Calculated properties

## Mo2 S8 Ti1 W1 (space group No. 156), point defect Nb_Mo (site 1 of 2), 1 in 6
GGA-PBEsol results
remark: doubtful: it includes the strain energy of another functional's geometry
energy of substitution: -0.5 eV